Computed values

Mg14ZnGa [#187] was studied in DFT-r2SCAN, where its L* (CIELAB colour) equals 96, its a* (CIELAB colour) equals 0.00, its CIELAB b* equals 0.00 and its C* equals 0.00.